Simulation summary

When the reaction Al(CH3)3(g) + H* → Al(CH3)2* + CH4(g) (exchange with a surface group; the molecule's C atom bonds to the surface group's H atom, and the rest of the molecule stays on the surface) at a surface N atom on InN(000-1):H (3/4 ML H, 1.30 nm² supercell) is calculated with r2SCAN+rVV10, the QTAIM (Bader) charge of the reacting N atom at the transition state is -1.48 e, the QTAIM (Bader) charge of the reacting H atom at the transition state is 0.34 e, the QTAIM (Bader) charge of the reacting Al atom at the transition state is 2.41 e and the QTAIM (Bader) charge of the reacting C atom at the transition state is -0.49 e.